We ran PET-MAD-S 1.6 (machine-learned potential) on Sc6As2PSb2Bi [C2/m] and found that its bulk modulus is 78 GPa.

We ran rVV10 on Sb4S3SeTe2 [R3m] and found that its bulk modulus is 39 GPa.

When the (001) facet of CrIr2 intermetallic [Cmcm] (4.2 Å slab) is calculated with PBEsol+DMFT, the largest lasting moment of a d shell in the paramagnet is 1.189 μB, the largest instantaneous moment of a d shell is 2.425 μB and the mass enhancement of the quasiparticles is 1.628.

We ran PET-MAD-S 1.6 (machine-learned potential) on a substitutional tin impurity at the niobium site (SnNb) (next to 1 C and 5 N) in Ti5Nb3C2N6 [Pm] (1/6 substitution) and found that its substitution energy is 4.65 eV.

We ran SevenNet-l3i5 (machine-learned potential) on LaAuZn2In intermetallic [I-4m2] and found that its shear modulus (Hill average) is 17.57 GPa, its Young's modulus (Hill average) is 48.68 GPa, its elastic constant C11 is 84.96 GPa, its elastic constant C12 is 59.79 GPa, its elastic constant C13 is 63.64 GPa and its elastic constant C33 is 96.10 GPa.

We ran PBEsol+D3(BJ)-ATM on a substitutional mercury impurity at the aluminum site (HgAl) in MgZrRhAl intermetallic [F-43m] (1/8 substitution) and found that its substitution energy is 1.00 eV.

When the (010) facet of cobalt germanide Co2Ge3 [C2/c] (4.9 Å slab) is calculated with HSE06, the calculated band gap is 0.00 eV.

When a sheet of 16H polytype of CdI2 [P63mc] (1 layer) is calculated with PET-MAD-S 1.6+D3(BJ) (machine-learned potential), the cleavage energy is 0.22 J/m².

When the (101) facet of Mo3Ge2Si4 [I4/mmm] (9.6 Å slab) is calculated with PBEsol, the surface energy is 2.55 J/m².

We ran HSE06 on B3 BeTe and found that its volume is 22.3 Å³ per atom.

We ran PBEsol+D3 on a 2D form of alpha-MgCl2 (1-layer) and found that its mean electron mass is 0.40 electron masses.

We ran HSE06 on the (010) facet of aluminum oxide Al2O3 [C2/c] (11.5 Å slab) and found that its electron affinity is 2.91 eV. When Al2O3 (phase not stated) is measured, the electron affinity is 1.92 eV.

When the (11-20) surface of Co4Pd2Ni [R3m] (3.9 Å film) is calculated with r2SCAN, the density of states within about 0.2 eV of the Fermi level is 0.790 states/eV per atom, the spin polarisation near the Fermi level is -66.99 % and the largest spin moment on one atom is 2.205 μB.

We ran r2SCAN+rVV10 on CrSeBr [Pmmn] (remark: doubtful) and found that its mean electron mass is 0.72 electron masses.

When a neutral vacancy on the selenium sublattice (VSe) in Cd6SSe2Te3 [P-4m2] (24-atom supercell, referenced to the pure elements) is calculated with PBEsol, the defect formation energy is 2.40 eV.

When RuAsO4 [I41md] is calculated with WC, the density of states within about 0.4 eV of the Fermi level is 0.391 states/eV per atom.

We ran PBEsol on the titanium tungsten cobalt germanide Ti2WCo3Ge3 [Amm2] and found that its net moment is 0.10 μB per atom.

We ran MS1 on V substituting for Zr in SrLa2ZrO6 [R3] (1 in 4) and found that its net spin moment of the cell is 0.999 μB and its largest spin moment on one atom is 0.953 μB.

When a substitutional tantalum impurity at the niobium site (TaNb) in Y2NbIr3 intermetallic [P63/mmc] (1/6 substitution) is calculated with PBEsol, the substitution energy is -0.22 eV.

When a neutral ruthenium-on-platinum antisite (RuPt) in calcium ruthenium platinum silicide CaRuPtSi2 [I-4m2] (25-atom supercell, referenced to the pure elements) is calculated with PBEsol, the defect formation energy is 0.72 eV.

When the sodium lithium strontium phosphide Na2Li2SrP2 [R-3m] is calculated with HSE06, the volume is 20.8 Å³ per atom.

When FeSi2 [P4/mmm] is calculated with MACE-MPA-0 (machine-learned potential), the energy of formation is -0.39 eV per atom. Experiment gives it a formation enthalpy of -77.8 kJ/mol (tetragonal).

When the (11-20) facet of IrCo2Ni intermetallic [P-6m2] (5.2 Å slab) is calculated with LDA, the work function is 4.76 eV.

When BaIrGe [P213] is calculated with HSE06, the density of states within about 0.4 eV of the Fermi level is 0.513 states/eV per atom.

We ran HSE06 on Sr2RhCoSi2 [P-4m2] and found that its density of states within about 0.4 eV of the Fermi level is 0.381 states/eV per atom, its shear modulus (Hill average) is 30.11 GPa, its Young's modulus (Hill average) is 71.66 GPa, its elastic constant C11 is 142.0 GPa, its elastic constant C12 is 28.65 GPa and its elastic constant C13 is 17.21 GPa.

When a neutral germanium-on-hafnium antisite (GeHf) in Hf2SnGeO8 [P2/m] (24-atom supercell, referenced to the pure elements) is calculated with HSE06 (remark: doubtful: it includes the strain energy of another functional's geometry), the defect formation energy is 6.34 eV.

When the (10-10) facet of Mg3RhPt2 intermetallic [P-3m1] (11.4 Å slab) is calculated with LDA, the work function is 4.36 eV.

When a substitutional chromium impurity at the boron site (CrB) in wurtzite BN (1/24 substitution) is calculated with HSE06 (remark: doubtful), the calculated widest gap near the Fermi level is 2.156 eV. As measured, undoped BN (phase not stated) has a band gap of 5.9 eV (298 K).

We ran optB88-vdW on a neutral vacancy on the sulfur sublattice (VS) (site 4 of 4) in zirconium niobium molybdenum sulfide ZrNb2MoS8 [Imm2] (supercell of 24 atoms) and found that its density of states within about 0.4 eV of the Fermi level is 0.601 states/eV per atom.

When a substitutional aluminum impurity at the tin site (AlSn) in TaSn2 intermetallic [I4/mcm] (1/16 substitution) is calculated with r2SCAN+SOC (remark: doubtful: it includes the strain energy of another functional's geometry), the substitution energy is 0.04 eV.

When the (101) facet of Y3Pd2Al intermetallic [P4/mmm] (9.9 Å slab) is calculated with PBEsol, the work function is 3.52 eV.

We ran r2SCAN on Hf2ZrCo intermetallic [Cmc21] and found that its density of states within about 0.4 eV of the Fermi level is 1.121 states/eV per atom and its energy of mixing from Zr3Co and Hf3Co in the Cmcm structure is 5.059 meV/atom.